Simulation summary

The reaction O-H* + LaCp3 → O-La(C5H5)2* + CpH (LaCp3 = tris(cyclopentadienyl)lanthanum) at a full inhibitor layer of (dimethylamino)trimethylsilane (bound by SiMe3(NMe2) + H* → SiC3H9* + C2H7N; 2.5 per nm²) on OH-terminated amorphous HfO₂ (6.7 OH nm⁻²) (lateral cell area: 1.19 nm²) was studied in r2SCAN+rVV10 (remark: one patch of a glass that a learned potential made), where its Bader charge on the reacting O atom in the transition state equals -1.32 e, its Bader charge on the reacting H atom in the transition state equals 0.36 e, its Bader charge on the reacting La atom in the transition state equals 1.89 e and its Bader charge on the reacting C atom in the transition state equals -0.26 e.

Within r2SCAN+rVV10, the reaction [C6H6O3P]* + Ru(tmm)(CO)3 → [C6H6O3P]Ru(tmm)(CO)2* + CO (Ru(tmm)(CO)3 = tricarbonyl(trimethylenemethane)ruthenium) at a full inhibitor layer of phenylphosphonic acid (bound by PhPO3H2 + OH* → PC6H6O3* + H2O; 3.4 per nm²), less one molecule per cell, on amorphous SiO2 with 4.1 OH per nm² (1.45 nm² cell) (remark: an unconfirmed saddle; one patch of a glass that a learned potential made; the slab has a lower form) is found to have a Bader charge on the reacting O atom in the transition state of -1.52 e, a Bader charge on the reacting Ru atom in the transition state of 0.93 e and a Bader charge on the reacting C atom in the transition state of 1.10 e.